First-principles data

CeTi2O6 in C2/c | r²SCAN | density 5.20 g/cm³ | energy relative to competing phases 40 meV/atom | E_coh per atom 6.79 eV/atom
trigonal SrCo2TeO6 in P-31c, No. 163 | r2SCAN+U | density 5.12 g/cm³ | energy relative to competing phases 3 meV/atom
cubic TmPd2Sb in Fm-3m, No. 225 | r²SCAN | density 11.05 g/cm³ | energy relative to competing phases 115 meV/atom | N(E_F) 0.27 per eV per atom
monoclinic Na4NH2(NH2) in Cm, No. 8 | r²SCAN | density 1.55 g/cm³ | energy relative to competing phases 56 meV/atom | E_coh per atom 2.60 eV/atom
trigonal Na2AuAs in P3121, No. 152 | r²SCAN | density 5.41 g/cm³ | energy relative to competing phases 25 meV/atom | E_coh per atom 2.67 eV/atom
orthorhombic Ba2MgAs2 in Ibam, No. 72 | PBE | density 4.59 g/cm³ | energy relative to competing phases -22 meV/atom | E_coh per atom 3.30 eV/atom
anti-CdI2-type Ti2O in P-3m1 | PBEsol | density 5.20 g/cm³ | N(E_F) 0.34 per eV per atom; vs expt.: density = 5 g/cm³ (hexagonal, X-ray density)
tetragonal GdAg2 in I4/mmm, No. 139 | r2SCAN+rVV10 | density 9.68 g/cm³ | energy relative to competing phases -25 meV/atom | E_coh per atom 3.79 eV/atom | N(E_F) 0.36 per eV per atom
hexagonal LuCo4B in P6/mmm, No. 191 | PBE | density 9.66 g/cm³ | energy relative to competing phases 25 meV/atom | E_coh per atom 5.40 eV/atom | N(E_F) 1.32 per eV per atom
tetragonal Ca2Mg2As2O in I4/mmm, No. 139 | r2SCAN+rVV10 | density 3.72 g/cm³ | energy relative to competing phases 6 meV/atom | E_coh per atom 4.20 eV/atom
hexagonal Cs3Ge5H in P63/mmc, No. 194 | r2SCAN+rVV10 | density 3.83 g/cm³ | E_coh per atom 2.89 eV/atom
Sb2N2Se3F12 in P1 | r2SCAN+D4 | density 4.02 g/cm³ | energy relative to competing phases 147 meV/atom
triclinic LiNi2F5 in P-1, No. 2 | PBE | density 4.07 g/cm³ | energy relative to competing phases 22 meV/atom | E_coh per atom 4.11 eV/atom
monoclinic ordered Li4Sn0.5Si0.5 in C2/m, No. 12 | r²SCAN | density 2.01 g/cm³ | energy relative to competing phases 19 meV/atom | E_coh per atom 2.36 eV/atom | N(E_F) 0.13 per eV per atom
tetragonal ScOs2Ga5 in I4/mmm, No. 139 | r²SCAN | density 10.12 g/cm³ | energy relative to competing phases 175 meV/atom | E_coh per atom 4.55 eV/atom | N(E_F) 0.37 per eV per atom
TiF2 in Fm-3m | r²SCAN | density 4.21 g/cm³ | E_coh per atom 5.36 eV/atom; vs expt.: TiF2 (phase not stated): density = 3.79 g/cm³ (powder, 298 K)
trigonal hafnium disulphide in P-3m1, No. 164 | r²SCAN | density 5.70 g/cm³ | energy relative to competing phases -96 meV/atom | E_coh per atom 5.89 eV/atom; vs expt.: density = 6.03 g/cm³
rhombohedral MgFeO3 in R3, No. 146 | r²SCAN | density 4.36 g/cm³ | energy relative to competing phases 28 meV/atom | E_coh per atom 5.01 eV/atom
cubic BaSrTa2O6 in Fm-3m, No. 225 | r²SCAN | density 8.46 g/cm³ | E_coh per atom 6.81 eV/atom | N(E_F) 0.225 per eV per atom
orthorhombic scandium oxyiodide in Pmmn, No. 59 | r2SCAN+rVV10 | density 4.53 g/cm³ | energy relative to competing phases 26 meV/atom | E_coh per atom 5.65 eV/atom
orthorhombic NbFeSi in Pnma, No. 62, non-spin-polarized | r²SCAN | density 7.35 g/cm³ | E_coh per atom 5.74 eV/atom | N(E_F) 0.759 per eV per atom
CoSbO4 in P21212 | r2SCAN+U | density 6.33 g/cm³
orthorhombic Li2Cu3SiP in Cmcm, No. 63 | r²SCAN | density 4.45 g/cm³ | energy relative to competing phases 147 meV/atom | E_coh per atom 3.51 eV/atom | N(E_F) 0.29 per eV per atom
tetragonal AgBiF4 in P4/mmm, No. 123 | r²SCAN | density 7.16 g/cm³ | E_coh per atom 3.56 eV/atom
tetragonal Li3AuO3 in P42/mnm, No. 136 | r2SCAN+rVV10 | density 6.05 g/cm³ | energy relative to competing phases -21 meV/atom | E_coh per atom 3.98 eV/atom; vs expt.: density = 5.93 g/cm³ (powder, from unit cell)
tetragonal CuMnBr4 in P-42c, No. 112 | r2SCAN+rVV10 | density 4.24 g/cm³ | energy relative to competing phases 98 meV/atom | E_coh per atom 2.96 eV/atom
RbReCl4 in Cmcm | r2SCAN+rVV10 | density 4.45 g/cm³ | energy relative to competing phases 46 meV/atom | E_coh per atom 3.76 eV/atom
triclinic CuMn2F6 in P1, No. 1 | r2SCAN+U | density 4.16 g/cm³
tetragonal TiCuGaAs in P4/nmm, No. 129 | r2SCAN+rVV10 | density 7.09 g/cm³ | E_coh per atom 4.14 eV/atom | N(E_F) 0.619 per eV per atom
cubic KCaP in F-43m, No. 216 | r²SCAN | density 1.99 g/cm³ | energy relative to competing phases 186 meV/atom | E_coh per atom 2.90 eV/atom
Nb2N in P-3m1 | r2SCAN+rVV10 | density 8.13 g/cm³ | energy relative to competing phases 134 meV/atom | E_coh per atom 7.08 eV/atom | N(E_F) 0.40 per eV per atom; vs expt.: Nb2N (phase not stated): density = 8.31 g/cm³ (X-ray)
trigonal BaFe4O7 in P312, No. 149 | r2SCAN+U | density 4.91 g/cm³